DFT results

TiN(100) (clean surface), reaction [C4H9S]* + Ru(PhEt)(Et-chd) → [C4H9S]Ru(PhEt)* + Et-chd (Ru(PhEt)(Et-chd) = (1-ethyl-1,4-cyclohexadiene)(ethylbenzene)ruthenium) at a full inhibitor layer of butanethiol (bound by BuSH → C4H9S* + ½ H2; 5.6 per nm²), less one molecule per cell,, surface cell area 1.78 nm² by rev-vdW-DF2//r2SCAN+rVV10 (remark: not checked against measurements; from a constrained structure, not a true saddle; its electronic state is in doubt; the reference layer relaxed to a lower form) -> apparent barrier (transition state vs. separated reactants) 4.07 eV, transition-state energy relative to the adsorbed state 4.65 eV
NH2/NH-terminated amorphous Si3N4 (4.3 NH2/nm², 4.3 NH/nm²), trichloro(cyclopentadienyl)hafnium adsorbed on a full inhibitor layer of acetic acid (bound by AcOH + NH2* → C2H3O2* + NH3; 4.3 per nm²), at a gas pressure of 10 Pa, in a 1.16 nm² simulation cell by transition-state theory on HSE06-D3(BJ)//r2SCAN+rVV10 (remark: not checked against measurements; one patch of a glass that a learned potential made; the slab has a lower form; with estimated vibrations) -> common logarithm of the fraction of sites occupied by the intact molecule at equilibrium at 250 °C, disregarding reactions -6.9
adsorption structure of SiH2 on bare, non-hydroxylated m-HfO2(-111), molecularly adsorbed at 0.76 per nm² by r2SCAN+rVV10 (remark: a bond of the surface opens) -> shortest bond from adsorbate Si to surface Hf 3.18 Å, shortest bond from adsorbate H to surface Hf 2.17 Å, shortest bond from adsorbate Si to surface O 1.62 Å, largest change in d(Si–H) from the free to the adsorbed molecule -0.046 Å
reaction Ru(CH2CHCHCH2)(PhEt)(g) + 24 N2O(g) → Ru(s) + 12 CO2(g) + 8 H2(g) + 24 N2(g), PhEt: ethylbenzene by ωB97M(2) with measured sublimation enthalpies (remark: the same calculation in ωB97M-V missed its lab check) -> heat of reaction at 298 K (ΔH) -70.94 eV
diamond cubic elemental silicon [Fd-3m, no. 227], vacancy–Bi complex (V(Si)–Bi(Si)), M_tot = 2 μ_B at q = +1, M_tot = 1 μ_B at q = 0 by DD-r2SCAN (remark: the spin is unsure; may be a broken-symmetry spin state; such values missed their lab check) -> free-to-bound emission linewidth at 0 K (electron capture in charge state +1) 0.08 eV, emission bandwidth at 0 K for hole capture by a center of charge 0 0.04 eV
t-tellurium, interstitial Al atom (Al(i)) by r2SCAN+rVV10 with HSE06 band edges (remark: a charge may not be stable; a lower state may be missing; a further charge may be stable; this method missed its lab check) -> highest stable charge state 3 e
Σ9 (111)/(-1-15)[1-10] asymmetric tilt grain boundary in rock-salt TaC by r2SCAN -> minimum C–C separation 1.50 Å, min. C-Ta interatomic distance, d_min 2.03 Å, minimum Ta–Ta separation 2.89 Å
Si0.5Ge0.5(100), with OH on each dimer's Si and H on its Ge, on alternate sides of the row, etch step (*Ge)(*GeH)(*Si)Si(OH) + HF(g) + H2O(g) → (*Ge)(*GeH)(*Si)SiF + H2O(g) + H2O(g) (HF replacing OH, with H2O as the proton's relay), at the Si that starts bonded to O at 1.66, Si at 2.36, Ge at 2.40 and Ge at 2.47 Å, whose 1.66 Å bond breaks, 1.22 nm² cell by HSE06-D3(BJ)//r2SCAN+rVV10 with a CCSD(T) cluster correction (remark: r2SCAN+rVV10 missed its lab check on barriers; one random arrangement of the alloy; the saddle covers only part of the step) -> ΔE‡ relative to the adsorbed reactants 0.67 eV, E(TS) − E(separated reactants) -0.45 eV, activation energy of the reverse reaction starting from the adsorbed products 0.64 eV, overall activation energy (maximum energy rise from any state to any later state, desorption included) 0.74 eV
Ta at the Σ11 (113)[1-10] symmetric tilt grain boundary in fcc Cu, one solute atom per 0.85 nm² by RPBE (remark: the same calculation in r2SCAN missed its lab check) -> minimum segregation energy over all sites, relative to a substitutional site in bulk Cu (negative if bound) -0.21 eV
Al3Li [Pm-3m, no. 221], Li self-interstitial (Li(i)) by r2SCAN + defect scattering theory (remark: not checked against measurements; a host atom left its site as it relaxed) -> residual resistivity per atomic percent in the dilute limit 2.37 μΩ cm per at.%
first transition structure for hydrolytic scission of the Ge-O bond of Ge(OH)3-OGe(OH)3, a molecular model of GeO2, in water, 3 further explicit waters, in pure water, associative path; at this point: Ge-O forms by B3LYP-D4/C-PCM -> Ge(central)–O(leaving) bond length 1.788 Å, imaginary-mode frequency νi (magnitude) 55 cm^-1, length of the partially formed Ge-O bond 2.339 Å, angle between the incoming and leaving groups at the reaction center 83 degrees
ZnInGaO4 [R3m], As on Ga's site, ordered model, charge +2, no free-carrier scattering, 1e20 defects/cm³ by r2SCAN + T-matrix and Boltzmann transport (remark: this method missed its lab check on dopants that give free carriers; the defect's scattering is probably a little low; the real, disordered material conducts heat much less well) -> mode-averaged phonon-defect scattering rate at 0.5 THz with only the interatomic force constants (IFCs) perturbed 0.0087 ns⁻¹, mode-averaged phonon-defect scattering rate at 1 THz with only the interatomic force constants (IFCs) perturbed 0.12 ns⁻¹, mode-averaged phonon-defect scattering rate at 1.5 THz with only the interatomic force constants (IFCs) perturbed 0.53 ns⁻¹, mode-averaged phonon-defect scattering rate at 2 THz with only the interatomic force constants (IFCs) perturbed 1.8 ns⁻¹, mode-averaged phonon-defect scattering rate at 3 THz with only the interatomic force constants (IFCs) perturbed 27 ns⁻¹, mode-averaged phonon-defect scattering rate at 4 THz with only the interatomic force constants (IFCs) perturbed 34 ns⁻¹
epitaxial Pt strained to the in-plane lattice of Rh(110) by PBEsol (remark: the same calculation in r2SCAN+rVV10 missed its lab check on wetting) -> incremental formation energy per atom of layer 1 vs. unstrained bulk metal (negative values indicate wetting) -0.33 eV, energy cost per atom of growing monolayer 2 from strain-free bulk metal -0.07 eV, energy cost per atom of growing monolayer 3 from strain-free bulk metal 0.06 eV, difference in surface energy between the 1 ML-covered and clean substrate, film atoms referenced to the bulk metal -0.52 J/m2, energy change per atom on swapping the first monolayer with the substrate's outermost layer 0.22 eV
the gas-phase dissociation GaH2(PH3) → GaH(PH3) + H by ωB97M-V//ωB97X-D3(BJ) (remark: not checked against measurements) -> 0 K bond dissociation energy 1.83 eV
clean W(110), reaction [C6H5N]H* + HfCp2Me2 → [C6H5N]Hf(C5H5)2Me* + CH4 (HfCp2Me2 = bis(cyclopentadienyl)dimethylhafnium) at a full inhibitor layer of aniline (bound by aniline → C6H6N* + ½ H2; 2.0 per nm²), at a gas pressure of 10 Pa, in a 1.48 nm² simulation cell by transition-state theory on r2SCAN+rVV10 (remark: not checked against measurements; with estimated vibrations) -> log10 of the net rate per site in s⁻¹ at 150 °C, for this reaction in the absence of competing ones -0.9, log10 of the net rate per site in s⁻¹ at 250 °C, for this reaction in the absence of competing ones -1.5, log10 of the net rate per site in s⁻¹ at 350 °C, for this reaction in the absence of competing ones -1.8
AlN(0001) surface with 3/4 ML NH2 and 1/4 ML NH3 atop Al, after substitution of Cl for 9.0 NH2 per nm², 1.00 nm² supercell by rev-vdW-DF2//r2SCAN+rVV10 (remark: the polar slab has an unscreened field) -> vacuum potential energy step change from the unmodified surface, relative to the deep-slab potential 2.08 eV
gaseous cyclopentanone by ωB97M-V//ωB97X-D3(BJ) -> cation relaxation energy (E_relaxed − E_neutral geometry) -0.09 eV
gaseous ZrH2Cl⁻, triplet, anion of: chlorodihydridozirconium by ωB97X-D3(BJ) (remark: a ground state's spin is unsure) -> Hirshfeld partial charge on zirconium -0.06 e, Hirshfeld charge on each H atom -0.28 e, Hirshfeld partial charge on chlorine -0.39 e, Hirshfeld ρs(Zr) 1.90, Hirshfeld ρs per H atom 0.03, Hirshfeld ρs(Cl) 0.04
rutile TiO2 with 2 Ti replaced by Al and 1 oxygen vacancy in a supercell of 16 formula units, lowest arrangement found, (101) film clamped to the lattice of IrO2, space group Cm, the ideal rutile cell's axes by r2SCAN+rVV10 (remark: not checked against measurements; the rutile cell can't hold a distortion that may lower it; functionals give different space groups; for one orientation of the dopants; undoped rutile TiO2 comes out much too soft; includes local shifts around the defects) -> polar displacement parallel to a averaged over titanium sites 0.035 Å, b component of the average Ti polar displacement 0.033 Å, site-averaged Ti polar displacement δc 0.000 Å
abstraction reaction IrF6 + SiCl3 → IrF5 + SiCl3F in the gas phase by ωB97M-V//ωB97X-D3(BJ) (remark: this method missed its lab check on transition metals' reaction enthalpies; a ground state's spin is unsure; strong spin-orbit coupling is left out) -> H(products) − H(reactants) at 298 K -345.1 kJ/mol, reaction Gibbs energy ΔrG at 100 °C and 1 bar -354.6 kJ/mol, reaction Gibbs energy ΔrG at 200 °C and 1 bar -356.8 kJ/mol, reaction Gibbs energy ΔrG at 300 °C and 1 bar -358.9 kJ/mol, reaction Gibbs energy ΔrG at 400 °C and 1 bar -361.0 kJ/mol
silanol-terminated alpha-quartz SiO2 (0001) surface, 9.7 OH nm⁻², all geminal, etch step (*O)2Si(OH)2 + HF(g) + NH3(g) → (*O)SiF(OH)2 + *OH + NH3(g) (HF breaking the Si-O back bond, with NH3 as the proton's relay), 1.44 nm² supercell by HSE06-D3(BJ)//r2SCAN+rVV10 (remark: not checked against measurements) -> co-adsorption energy of both molecules before reaction (negative if bound) -1.19 eV, reaction energy at infinite separation of both reactants and products 0.59 eV, energy of the separated products relative to the separated reactants, at the most favourable site found -0.14 eV, reaction energy from the separated reactants to the adsorbed products, before desorption 0.04 eV
BN [F-43m], interstitial Al, charge +3, no free-carrier scattering, 1e20 defects/cm³ by r2SCAN + T-matrix and Boltzmann transport (remark: this method missed its lab check on dopants that give free carriers; the defect's scattering is probably a little low) -> 200 K lattice thermal conductivity 571 W/(m K), 400 K lattice thermal conductivity 220 W/(m K), 600 K lattice thermal conductivity 177 W/(m K)
amorphous Al2O3 with 7.2×10¹⁴ OH/cm², tricarbonyl(cycloheptatriene)molybdenum adsorbed on a full inhibitor layer of acetic acid (bound by AcOH + OH* → C2H3O2* + H2O; 5.4 per nm²), less one molecule per cell,, surface cell area 1.11 nm² by transition-state theory on rev-vdW-DF2//r2SCAN+rVV10 (remark: not checked against measurements; one patch of a glass that a learned potential made; the reference layer relaxed to a lower form; the slab has a lower form; with estimated vibrations) -> kB T² d ln k_des/dT for molecular desorption at 250 °C 0.62 eV, log10(k_des/s⁻¹) for molecular desorption at 150 °C 10.5, log10(k_des/s⁻¹) for molecular desorption at 250 °C 12.0, log10(k_des/s⁻¹) for molecular desorption at 350 °C 12.9
tetragonal (P42/nmc) phase of Hf0.5Zr0.5O2 doped with Gd on 6.25% of cation sites, with 1.56% of the O sites vacant for charge compensation, film constrained in plane to the (001) net of the polar phase, biaxially strained by -3%, own lowest-energy orientation, alloy modeled by one Hf15Zr15Gd2O63 SQS by LDA (remark: the same calculation in r2SCAN+rVV10 missed its lab check) -> mean strain-clamped static permittivity, electronic plus ionic 33.6, total (electronic + ionic) out-of-plane dielectric constant at fixed strain, with the fourfold axis normal to the film 22.5, lowest principal low-frequency permittivity at constant strain, electronic plus ionic 22.5, median principal value of the static relative permittivity tensor, constant strain 38.1, largest eigenvalue of the static dielectric tensor at fixed strain 40.3